* a single Ru adatom on Ta(110) with Ti in a quarter of its top layer: GGA-PBEsol (remark: the added element's arrangement is assumed) shortest distance to an Ta atom at the most stable adsorption site 2.41 Å, height h at the preferred adsorption site, above the top atom of the clean surface 1.66 Å, Bader charge at the most stable site -0.96 e, adatom spin moment magnitude (Hirshfeld) at the preferred adsorption site 0.00 μB